According to PBEsol on rescaled r2SCAN geometries, one chlorine atom introduced into the amorphous TiSi structure (average over simulation cells, zero-point energy not included) (remark: not checked against measurements; a site's energy may be too low, if the glass itself settled; a most stable site has a host atom moved to another place, and a lower one may have been missed; one hop may have a higher saddle; a saddle's energy may be too low, if the glass itself settled; an unconverged hop may be higher; for H in metallic glasses such barriers are mostly above the measured ones; a learned potential made the glass) has an activation energy of diffusion of 2.71 eV.